Simulation summary

FeNiGe2 in P6/mmm (1 + 1 superlattice) was studied in DFT-PBEsol, where its net spin moment equals 0.32 μB/atom.
tetragonal ordered BaMo$_{0.5}$W$_{0.5}$O$_4$ in I$\bar{4}$, #82 (1 + 1 superlattice) was studied in DFT (r2SCAN) (remark: doubtful), where its m$_e$* equals 2.28 m₀.